Compound & Symmetry & Case & Theory & Remark & Conduction-band effective mass [m0] & observed \\
\hline
rock-salt strontium oxide & - & - & PBE+D3(BJ) & - & 0.53 & electron mass 0.77 m_e (polaron, Hall mobility) \\
GaAlLu2O6 & R3, no. 146 & - & DFT (PBE) & - & 0.37 & - \\
Mg4H2O5 & P-3m1 & sheet, 2 layers & revPBE+D3(BJ) & doubtful & 1.03 & - \\
TlK3Cl4 & Pm-3m, no. 221 & - & DFT (PBEsol) & - & 0.45 & - \\
Bi3SbTe6 & Cm, no. 8 & two-dimensional structure, 3 layers & PBEsol+D3 & - & 0.08 & - \\
Sn3GeSSe7 & Pm & sheet, 1 layer & PBE+D3(BJ) & doubtful & 0.36 & - \\
La4CrWO12 & Amm2 & - & DFT (PBEsol) & doubtful & 2.41 & - \\
copper(I) iodide (CuI) & P3m1, no. 156 & two-dimensional structure, 1 layer & DFT (r2SCAN) & - & 0.41 & - \\
titanium dioxide (TiO2) & P42/nmc, no. 137 & - & DFT (PBE) & - & 0.71 & TiO2 (anatase, I41/amd): electron mass 1 m_e (approximate) \\
GaAl5AsP5 & Pmm2 & - & DFT (LDA) & - & 0.32 & - \\
Mg3I5Cl & P31m & - & DFT (r2SCAN) & - & 0.56 & - \\
SbInSeTe2 & R3m, no. 160 & two-dimensional structure, 1 layer & PBE+D3(BJ) & - & 0.25 & - \\
HfSSe & Cm, no. 8 & two-dimensional structure, 2 layers & r²SCAN+D3(BJ) & doubtful & 0.42 & - \\
Pb2SSe & Pmn21, no. 31 & - & DFT (PBE) & doubtful: the gap is so narrow that the bands may be inverted & 0.13 & - \\
TiSnO4 & P312, no. 149 & - & LDA+U & doubtful: it relaxed to a cell whose proportions differ from the given one's by over 8% & 1.51 & - \\
GaInS2 & P-3m1, no. 164 & two-dimensional structure, 3 layers & DFT (LDA) & - & 0.18 & - \\